At the GGA-PBEsol level, monoclinic Zn$_2$Cd$_8$S$_2$Te$_5$Se$_3$ (No. 5) shows a hole mass (harmonic mean over directions) of 0.161 m_e and an energy of mixing from Cd4ZnSTe4 and Cd4ZnSSe4 in the Imm2 structure of 4.622 meV/atom. At the r2SCAN meta-GGA level, triclinic BiPbPO$_5$ (No. 2) shows a hole mass (harmonic mean over directions) of 2.190 m_e. According to HSE06 hybrid DFT, a sheet of Ca2MnBr6 (C2/m) (1 layer) has a hole mass (harmonic mean over directions) of 1.054 m_e and a largest spin moment on one atom of 4.670 μB. At the rVV10 level, a 2D form of rhombohedral MoWTa$_2$O$_{11}$ (No. 160) (2-layer slab) (remark: doubtful) shows a hole mass (harmonic mean over directions) of 1.736 m_e. At the DFT-LDA level, monoclinic In$_2$Te$_5$ (No. 12) shows a hole mass (harmonic mean over directions) of 0.560 m_e. At the MS-PBEl level, LaYO3 (C2/m) shows a hole mass (harmonic mean over directions) of 1.995 m_e. According to r2SCAN meta-GGA, orthorhombic Sr$_8$S$_2$TeSe$_5$ (No. 71) has a hole mass (harmonic mean over directions) of 0.489 m_e and an energy of mixing from Sr4SSe3 and Sr4STe3 in the Cmmm structure of 5.873 meV/atom. According to r2SCAN meta-GGA, Cd2MgZnSTe3 (Cm) has a hole mass (harmonic mean over directions) of 0.331 m_e and an energy of mixing from Cd2Zn2STe3 and Cd2Mg2STe3 in the P3m1 structure of 2.508 meV/atom. At the r2SCAN+D3(BJ) level, a 2D form of monoclinic BiScSb$_2$Se$_6$ (No. 8) (layer number N = 1) shows a hole mass (harmonic mean over directions) of 0.918 m_e. At the N12 level, orthorhombic K$_4$Ag$_2$SbBi (No. 38) shows a hole mass (harmonic mean over directions) of 1.263 m_e. At the r2SCAN+SOC level, orthorhombic BiBa$_4$I$_5$ (No. 71) shows a hole mass (harmonic mean over directions) of 0.537 m_e. According to DFT-LDA, monoclinic GaAl$_5$Se$_6$ (No. 8) has a hole mass (harmonic mean over directions) of 0.332 m_e and an energy of mixing from GaSe and AlSe in the R-3m structure of -3.653 meV/atom. At the HSE06+D3 level, rhombohedral CdBr$_2$ (No. 166) (remark: doubtful) shows a hole mass (harmonic mean over directions) of 1.224 m_e. According to GGA-PBEsol, monoclinic TiZrThO$_6$ (No. 8) (remark: doubtful) has a hole mass (harmonic mean over directions) of 1.502 m_e. According to HSE06 hybrid DFT, monoclinic Cd$_2$PbRbCsSe$_4$ (No. 8) has a hole mass (harmonic mean over directions) of 1.039 m_e and an energy of mixing from Rb2PbCd2Se4 and Cs2PbCd2Se4 in the C2/m structure of 1.602 meV/atom. At the HSE06 hybrid DFT level, monoclinic Ir$_2$I$_5$Br (No. 8) (remark: doubtful) shows a hole mass (harmonic mean over directions) of 1.698 m_e. At the PBEsol+D3 level, monoclinic Al2TeSeS3 (Cm, #8) shows a hole mass (harmonic mean over directions) of 0.372 m_e. At the mBEEF level, tetragonal Ba$_2$AsH (No. 129) shows a hole mass (harmonic mean over directions) of 0.509 m_e. At the BEEF-vdW level, rhombohedral Tl$_2$O$_6$BrCl (No. 160) shows a hole mass (harmonic mean over directions) of 8.948 m_e, a shear modulus (Hill average) of 5.98 GPa, a Young's modulus (Hill average) of 15.45 GPa, an elastic constant C11 of 26.20 GPa, an elastic constant C12 of 11.29 GPa and an elastic constant C13 of 8.06 GPa. At the DFT-LDA level, monoclinic Sb$_6$STe$_8$ (No. 8) shows a hole mass (harmonic mean over directions) of 0.198 m_e. At the DFT-LDA level, monoclinic Sn$_3$S$_2$Se$_4$ (No. 12) shows a hole mass (harmonic mean over directions) of 0.485 m_e, a shear modulus (Hill average) of 21.93 GPa, a Young's modulus (Hill average) of 55.19 GPa and a Poisson's ratio (Hill average) of 0.259. According to r2SCAN meta-GGA, KHgS (C2/m) has a hole mass (harmonic mean over directions) of 1.561 m_e. At the GGA-PBEsol level, orthorhombic Ta$_2$Tl$_3$RbS$_2$Br$_{10}$ (No. 25) (remark: doubtful) shows a hole mass (harmonic mean over directions) of 1.333 m_e. According to TASK, orthorhombic Sn$_3$GeSe$_4$ (No. 36) has a hole mass (harmonic mean over directions) of 0.442 m_e.